Calculated properties

According to r2SCAN+rVV10 shifted to the HSE06 gap, SiSeS in C2/m has an index of refraction at 589 nm along a principal axis tilted 19° from a of 2.09, a RI at 589 nm (49° from the c axis) of 2.25 and an index of refraction along b at a wavelength of 589 nm of 2.41.
According to r2SCAN+rVV10 shifted to the HSE06 gap, potassium lithium barium chloride (KLiBaCl4) in P2_1/m has an index of refraction along b at a wavelength of 589 nm of 1.69, a RI at 589 nm (almost normal to the bc plane) of 1.69 and a RI at 589 nm (4° from the c axis) of 1.71.
According to r2SCAN+U shifted to the HSE06 gap, V2NiTe2O10 in P-1 has a RI at 589 nm (41° from the c axis) of 2.37, an index of refraction at 589 nm along a principal axis tilted 48° from a of 2.50 and a refractive index at 589 nm in a direction 38° from the b axis of 2.68.
According to r2SCAN shifted to the HSE06 gap, Mg2Zr5O12 in P-1 has an index of refraction at 589 nm along a principal axis tilted 56° from a of 2.03, a refractive index at 589 nm in a direction 37° from the b axis of 2.07 and an index of refraction at 589 nm along a principal axis tilted 38° from a of 2.08.
At the r2SCAN shifted to the HSE06 gap level, La2BiO5 in C2 shows an index of refraction at 589 nm along a principal axis tilted 30° from a of 2.22, a RI (λ = 589 nm, close to the ac-plane normal) of 2.25 and a RI at 589 nm (35° from the c axis) of 2.25.
At the r2SCAN shifted to the HSE06 gap level, Sm3ReO8 in P21/c shows a RI at 589 nm (8° from the c axis) of 2.44, a RI at 589 nm (almost normal to the bc plane) of 2.47 and an index of refraction along b at a wavelength of 589 nm of 2.49.
At the r2SCAN shifted to the HSE06 gap level, CsC4O2N2H3S in C2/m shows an index of refraction at 589 nm along a principal axis tilted 23° from a of 1.55, an index of refraction along b at a wavelength of 589 nm of 1.95 and a RI at 589 nm (12° from the c axis) of 1.98.
At the r2SCAN shifted to the HSE06 gap level, cadmium aluminum boride (CdAl2B28) in P1 shows a RI at 589 nm (36° from the c axis) of 3.26, a RI at 589 nm (almost normal to the bc plane) of 3.32 and a refractive index at 589 nm in a direction 23° from the b axis of 3.42.
According to r2SCAN shifted to the HSE06 gap, lithium silver copper chloride (LiAg2CuCl4) in Pmn2_1 has an a-axis refractive index at 589 nm of 1.83, an index of refraction along b at a wavelength of 589 nm of 1.87 and a refractive index n in the crystallographic c direction at λ = 589 nm of 1.87.
According to r2SCAN shifted to the HSE06 gap, KTlMgF4 in I4mm has a n(E ⊥ c) at 589 nm of 1.68 and a refractive index n in the crystallographic c direction at λ = 589 nm of 1.64.
At the r2SCAN+rVV10 shifted to the HSE06 gap level, lanthanum scandium selenide (LaScSe3) in Pnma shows an a-axis refractive index at 589 nm of 3.43, an index of refraction along b at a wavelength of 589 nm of 3.73 and a refractive index n in the crystallographic c direction at λ = 589 nm of 3.54.
At the r2SCAN shifted to the HSE06 gap + SOC level, LiGaI4 in P21/c shows an index of refraction along b at a wavelength of 589 nm of 2.12, a RI at 589 nm (37° from the c axis) of 2.16 and an index of refraction at 589 nm along a principal axis tilted 40° from a of 2.19.
According to r2SCAN+rVV10 shifted to the HSE06 gap, potassium lanthanum magnesium sulfide (KLaMgS3) in Pnma has an a-axis refractive index at 589 nm of 2.25, an index of refraction along b at a wavelength of 589 nm of 2.26 and a refractive index n in the crystallographic c direction at λ = 589 nm of 2.25.
At the r2SCAN shifted to the HSE06 gap level, PuNa2O2Cl4 in C2/m shows a RI at 589 nm (26° from the c axis) of 1.77, an index of refraction along b at a wavelength of 589 nm of 1.82 and an index of refraction at 589 nm along a principal axis tilted 22° from a of 1.83.
At the r2SCAN shifted to the HSE06 gap level, NaRa4CuO10C2 in I-42m shows a n(E ⊥ c) at 589 nm of 1.96 and a refractive index n in the crystallographic c direction at λ = 589 nm of 1.84.
At the r2SCAN+U shifted to the HSE06 gap level, cesium lithium nickel fluoride (Cs2Li2NiF6) in C2/m shows a refractive index n in the crystallographic c direction at λ = 589 nm of 1.54, an index of refraction along b at a wavelength of 589 nm of 1.54 and a refractive index at 589 nm normal to the bc plane of 1.55.
At the r2SCAN+rVV10 shifted to the HSE06 gap level, lead aluminum chloride (PbAl2Cl8) in C2/c shows an index of refraction at 589 nm for light polarized perpendicular to the ab-plane of 1.79, an a-axis refractive index at 589 nm of 1.81 and an index of refraction along b at a wavelength of 589 nm of 1.81.
At the r2SCAN+rVV10 shifted to the HSE06 gap level, Cs2BrF in P4/nmm shows a n(E ⊥ c) at 589 nm of 1.62 and a refractive index n in the crystallographic c direction at λ = 589 nm of 1.61.
Measurements on Cs2Ni(SO4)2·6H2O (P21/c) find a refractive index of 1.5087 (at 589 nm, least principal value, 298 K). According to r2SCAN+U shifted to the HSE06 gap, Tutton salt Cs2Ni(SO4)2·6H2O has an index of refraction at 589 nm along a principal axis tilted 30° from a of 1.53, an index of refraction along b at a wavelength of 589 nm of 1.53 and a RI at 589 nm (13° from the c axis) of 1.54.
According to r2SCAN+rVV10 shifted to the HSE06 gap, ZnSeO3 in C2/m has a refractive index at 589 nm for light polarized nearly perpendicular to the ab plane of 1.79, an index of refraction along b at a wavelength of 589 nm of 1.98 and an index of refraction at 589 nm along a principal axis tilted 6° from a of 2.01.
At the r2SCAN+rVV10 shifted to the HSE06 gap level, BaSnAs2 in I-42d shows a n(E ⊥ c) at 589 nm of 4.41 and a refractive index n in the crystallographic c direction at λ = 589 nm of 3.79.
At the r2SCAN shifted to the HSE06 gap level, lithium actinium silver oxide (LiAc4AgO8) in Cmmm shows an a-axis refractive index at 589 nm of 2.38, an index of refraction along b at a wavelength of 589 nm of 2.10 and a refractive index n in the crystallographic c direction at λ = 589 nm of 2.38.
At the r2SCAN+rVV10 shifted to the HSE06 gap level, C9H12N6OS in P-1 shows a RI at 589 nm (37° from the c axis) of 1.60, a refractive index at 589 nm in a direction 12° from the b axis of 1.83 and an index of refraction at 589 nm along a principal axis tilted 34° from a of 1.95.
According to r2SCAN shifted to the HSE06 gap, barium palladium sulfide (BaPd2S3) in P4_12_12 has a n(E ⊥ c) at 589 nm of 2.89 and a refractive index n in the crystallographic c direction at λ = 589 nm of 3.64.
According to r2SCAN shifted to the HSE06 gap, PaKOS2 in P4/mmm has a n(E ⊥ c) at 589 nm of 2.77 and a refractive index n in the crystallographic c direction at λ = 589 nm of 2.14.
According to r2SCAN shifted to the HSE06 gap, Sr6IrC2N7 in P2_12_12 has an a-axis refractive index at 589 nm of 2.86, an index of refraction along b at a wavelength of 589 nm of 2.36 and a refractive index n in the crystallographic c direction at λ = 589 nm of 2.93.
At the r2SCAN+rVV10 shifted to the HSE06 gap level, Cs2CaIBr3 in Immm shows an a-axis refractive index at 589 nm of 1.72, an index of refraction along b at a wavelength of 589 nm of 1.74 and a refractive index n in the crystallographic c direction at λ = 589 nm of 1.73.
At the r2SCAN+rVV10 shifted to the HSE06 gap level, francium potassium copper arsenide (FrK2Cu3As2) in R-3m shows a n(E ⊥ c) at 589 nm of 3.40 and a refractive index n in the crystallographic c direction at λ = 589 nm of 2.93.
According to r2SCAN+rVV10 shifted to the HSE06 gap, thorium tin iodide (ThSnI6) in P-31c has a n(E ⊥ c) at 589 nm of 2.67 and a refractive index n in the crystallographic c direction at λ = 589 nm of 2.72.
At the r2SCAN+rVV10 shifted to the HSE06 gap level, MgO2F2 in C2/m shows an index of refraction at 589 nm along a principal axis tilted 31° from a of 1.34, a refractive index at 589 nm in a direction 29° from the b axis of 1.38 and a RI at 589 nm (11° from the c axis) of 1.49.
At the r2SCAN shifted to the HSE06 gap level, TbCl2F in C2/c shows an index of refraction along b at a wavelength of 589 nm of 1.80, a RI at 589 nm (9° from the c axis) of 1.82 and a RI at 589 nm (almost normal to the bc plane) of 1.87.
At the r2SCAN+rVV10 shifted to the HSE06 gap level, yttrium silver scandium telluride (YAg3Sc2Te6) in C2/m shows an index of refraction at 589 nm for light polarized perpendicular to the ab-plane of 3.84, an a-axis refractive index at 589 nm of 4.43 and an index of refraction along b at a wavelength of 589 nm of 4.43.